| Formula | Space group | Case | Theory | Result |
|---|---|---|---|---|
| ordered Na₀.₂₅Li₀.₇₅Ta₀.₅Nb₀.₅O₃ | Cm | - | SevenNet-0+D3(BJ) (machine-learned potential) | V/N 14.8 Å3/atom |
| LaLuO₃ (112̄0) surface | P3m1 | 7.5 Å thick | revPBE | E_vac − E_CBM 0.51 eV |
| Si₂GeN₄ (010) surface | P2₁/m | 7.4 Å thick | HSE06@PBE | calculated E_gap 2.34 eV |
| Mg₂TiSnO₆ | R3 | - | MACE-MPA-0+D3(BJ) (machine-learned potential) | bulk modulus B 159 GPa |